Simulation summary

HSE06@PBE gives orthorhombic Mg<sub>3</sub>ZnO<sub>4</sub> in No. 47 ((100) biaxial strain, ε = +2%) a computed lowest direct band-gap energy E<sub>dir</sub> of 5.053 eV.
GGA-PBEsol predicts that tetragonal Sr<sub>4</sub>Rh<sub>2</sub>Au<sub>2</sub>CN in No. 139 has a ΔH<sub>f</sub> of -0.51 eV atom⁻¹.
r²SCAN+D4 predicts that hexagonal SbSeI in No. 186 has a computed E<sub>g</sub> of 1.42 eV. In the lab, SbSeI (Pnma) shows a band gap of 1.7 eV.
GGA-PBEsol gives cadmium dolomite (MgCdC<sub>2</sub>O<sub>6</sub>) (-1.5% [11-20] uniaxial strain) (remark: doubtful) an average electron effective mass of 0.95 m_e.
HSE gives monoclinic BaSb<sub>3</sub> in No. 14 a unit-cell parameter a of 7.109 Å, a lattice constant b of 8.252 Å, a lattice parameter c of 10.35 Å, a crystal density of 5.665 g/cc, a mean distance to the closest neighbouring atom of 3.012 Å and a conventional unit-cell parameter β of 104.0 degrees.
r²SCAN gives AcLaTl2Te3Se in P1 a hole effective mass m<sub>h</sub>* harmonically averaged over directions of 0.314 m_e and an energy difference ΔE with respect to the Pm ordered configuration of -3.039 meV per atom.
WC gives tetragonal ScPt<sub>5</sub>Sb in No. 123 a D(E) averaged from about 0.2 eV below to about 0.2 eV above E<sub>F</sub> of 0.174 states/eV per atom.
r²SCAN predicts that GaAl3P2Sb2 in Amm2 has a hole effective mass m<sub>h</sub>* harmonically averaged over directions of 0.234 m_e.
r²SCAN predicts that Zn6STe5 in P3m1 (-1.5% biaxial strain in the (10-10) plane) has an atomic volume of 26.6 Å^3/atom.
MACE-MPA-0 (machine-learned potential) gives rhombohedral Co<sub>2</sub>Pt<sub>2</sub>Ni<sub>3</sub> in No. 160 a bulk modulus of 209 GPa.
G0W0+BSE gives C2H4N2S2 in P21/c (at 4 GPa) a lowest direct exciton binding energy of 1.012 eV and a real part of the complex refractive index at 589 nm with excitonic effects of 2.332.
r²SCAN predicts that Fe8Al in I4/mmm (remark: doubtful) has a ΔH<sub>f</sub> of -0.07 eV atom⁻¹.